Calculated properties

| Crystal | Symmetry | Case | Functional | Remark | Result |
|---|---|---|---|---|---|
| Y4CdAuZn2 | Pmm2, No. 25 | +0.75% (100) biaxial strain | vdW-DF-cx | - | density of states within about 0.2 eV of the Fermi level 0.905 states/eV per atom |
| Sc4RuNi2Zn | R-3m | - | HSE06 | - | density of states within about 0.2 eV of the Fermi level 0.456 states/eV per atom |
| W2Ru5Ni | Amm2, No. 38 | - | HSE12 | - | density of states within about 0.2 eV of the Fermi level 0.310 states/eV per atom |
| Mg3NbAu4 | P4/mmm, No. 123 | - | PBEsol | - | density of states within about 0.2 eV of the Fermi level 0.412 states/eV per atom |
| Nb6CoRh | Pm-3, No. 200 | - | mTASK | - | density of states within about 0.2 eV of the Fermi level 0.626 states/eV per atom |
| Pd5SnTe2 | I4/mmm | +2% biaxial strain in the (001) plane | HSE06+D3(BJ) | - | density of states within about 0.2 eV of the Fermi level 0.365 states/eV per atom |
| Mo3Re5 | P4/mmm, No. 123 | - | LDA (VWN) | - | density of states within about 0.2 eV of the Fermi level 0.882 states/eV per atom |
| Ir2Rh3Ag | P3m1, No. 156 | uniaxially strained by +0.75% along [0001] | SCAN | - | density of states within about 0.2 eV of the Fermi level 1.181 states/eV per atom |
| YWF6 | Fm-3m, No. 225 | (001) biaxial strain, ε∥ = +1%, ε⊥ = 0 | r2SCAN | - | density of states within about 0.2 eV of the Fermi level 1.740 states/eV per atom; energy relative to the unstrained cell 2.478 meV/atom; mean in-plane stress, positive in tension 2.429 GPa |
| Rh3IrAl4 | P4/mmm, No. 123 | - | AM05 | - | density of states within about 0.2 eV of the Fermi level 0.290 states/eV per atom |
| La4Au3Li | Pmm2, No. 25 | - | vdW-DF-cx | - | density of states within about 0.2 eV of the Fermi level 0.979 states/eV per atom |
| Ti2MoSiGe5 | C2, No. 5 | - | PBEsol | - | density of states within about 0.2 eV of the Fermi level 0.320 states/eV per atom |
| Ni6NAsBi2 | Fm-3m | - | vdW-DF-C09 | - | density of states within about 0.2 eV of the Fermi level 0.474 states/eV per atom |
| SnTiMoS6 | P3m1, No. 156 | lattice fixed to that of SnZrMoS6 | rVV10 | - | density of states within about 0.2 eV of the Fermi level 0.322 states/eV per atom |
| Ti5TaSb2 | P-4m2, No. 115 | uniaxially strained by -2% along [001] | r2SCAN | doubtful: the average over energy may be far from the value at the Fermi level itself, and can even change the other way | density of states within about 0.2 eV of the Fermi level 1.459 states/eV per atom |
| RuPd5 | C2/m, No. 12 | uniaxially strained by -1.6% along [100] | PBEsol | - | density of states within about 0.2 eV of the Fermi level 1.581 states/eV per atom; energy relative to the unstrained cell 2.766 meV/atom; uniaxial stress, positive in tension -3.884 GPa |
| FePt2Ni | Pmmm, No. 47 | - | PBEsol+SOC | - | density of states within about 0.2 eV of the Fermi level 1.163 states/eV per atom; largest spin moment on one atom 2.900 μB; largest orbital moment on one atom, in size 0.069 μB |
| CaMnAsH | P4/nmm, No. 129 | under 15 GPa pressure | PBEsol | - | density of states within about 0.2 eV of the Fermi level 0.325 states/eV per atom; spin polarisation near the Fermi level -18.71 %; largest spin moment on one atom 1.668 μB; magnetocrystalline anisotropy (positive for an easy axis) 0.071 meV/atom; magnetocrystalline anisotropy per volume (positive for an easy axis) 0.915 MJ/m³; orbital moment of the most magnetic element 0.026 μB |
| Sc3CuO | P4/mbm, No. 127 | - | LDA | - | density of states within about 0.2 eV of the Fermi level 0.753 states/eV per atom; shear modulus (Hill average) 69.81 GPa; Young's modulus (Hill average) 176.3 GPa; elastic constant C11 220.5 GPa; elastic constant C12 75.26 GPa; elastic constant C13 74.29 GPa |
| rock-salt GaTe | Fm-3m | - | LDA | - | density of states within about 0.2 eV of the Fermi level 0.367 states/eV per atom; mean Fermi velocity 12.31 10⁵ m/s |
| La2Ni4AlSi3 | P-4m2, No. 115 | - | r²SCAN-L | - | density of states within about 0.2 eV of the Fermi level 0.707 states/eV per atom |
| Hf3SiO | Cmcm | - | AM05 | - | density of states within about 0.2 eV of the Fermi level 0.298 states/eV per atom |
| NiAs-type molybdenum mononitride | P63/mmc, No. 194 | shear strain of +3.6% between the [11-20] and [1-100] directions | LDA | - | density of states within about 0.2 eV of the Fermi level 0.456 states/eV per atom; mean Fermi velocity 7.051 10⁵ m/s; energy relative to the unstrained cell 7.728 meV/atom; shear stress 7.193 GPa |
| Ta3Cu4 | I4/mmm, No. 139 | - | r2SCAN | - | density of states within about 0.2 eV of the Fermi level 0.686 states/eV per atom |